BiAsTe₂S in No. 10
functional: revTPSS
remark: doubtful: the gap is so narrow that the bands may be inverted
hole mass (harmonic mean over directions): 0.262 m_e

CdZn7S7Se in P3m1
functional: DFT (PBEsol)
hole mass (harmonic mean over directions): 0.432 m_e
shear modulus (Hill average): 30.38 GPa
Young's modulus (Hill average): 80.10 GPa
elastic constant C11: 115.9 GPa
elastic constant C12: 55.77 GPa

MgPbC₄N₄S₄ in No. 82
functional: DFT (LDA)
remark: doubtful: it relaxed to a cell whose proportions differ from the given one's by over 8%
hole mass (harmonic mean over directions): 1.188 m_e

MgCdIn₄O₈ in No. 216
functional: DFT (LDA)
remark: doubtful
hole mass (harmonic mean over directions): 6.683 m_e

α-Li₂O
functional: DFT (PBEsol)
hole mass (harmonic mean over directions): 1.336 m_e

Fr₂AgBiBr₂Cl₄ in No. 139
functional: DFT (PBEsol)
hole mass (harmonic mean over directions): 0.351 m_e
shear modulus (Hill average): 9.78 GPa
Young's modulus (Hill average): 26.34 GPa
highest zone-centre vibration of the computed cell: 247.5 cm⁻¹
Poisson's ratio (Hill average): 0.347
longitudinal speed of sound in a polycrystal: 2.758 km/s

Fr₂CsRbPt₂H₄ in No. 38
functional: HISS
remark: doubtful
hole mass (harmonic mean over directions): 2.070 m_e

Sc₂SiGeO₇ in No. 8
functional: DFT (r2SCAN)
remark: doubtful
hole mass (harmonic mean over directions): 2.942 m_e